First-principles data

Crystal & Space group & Case & Functional & Remark & Result \\
\hline
rocksalt MgO & - & Na–H complex (Na_Mg–H_i), charge 0, atom: Na with 1 H at 1.79 Å and 6 O at 2.09 to 2.35 Å, part of the defect & PBEsol ΔSCF on r²SCAN geometries & such values missed their lab check, which had only other elements & Na 1s core-level shift with respect to Na_Mg in the -1 charge state 0.88 eV \\
zinc-blende CdTe & F-43m & Cl on Te's site next to Na on Cd's site, charge 0, atom: Na with 1 Cl at 2.69 Å and 3 Te at 3.03 to 3.04 Å, part of the defect & r²SCAN ΔSCF & such values missed their lab check, which had only other elements & Na 1s core-level shift with respect to Na_Cd in the -1 charge state 1.09 eV; initial-state contribution to the Na 1s core-level shift relative to substitutional Na on the Cd site in charge state -1 0.82 eV; final-state component of the Na 1s CLS (vs. Na_Cd with q = -1) 0.27 eV \\
Cu2 O1 & Pn-3m & Na–Zn complex (NaCu–ZnCu), charge -1, atom: Na with 4 O at 2.16 to 2.48 Å, part of the defect & r²SCAN ΔSCF & such values missed their lab check, which had only other elements & Na 1s core-level shift with respect to Na_Cu in the 0 charge state -0.68 eV; initial-state contribution to the Na 1s core-level shift relative to substitutional Na on the Cu site in charge state 0 -0.70 eV; final-state component of the Na 1s CLS (vs. Na_Cu with q = 0) 0.02 eV \\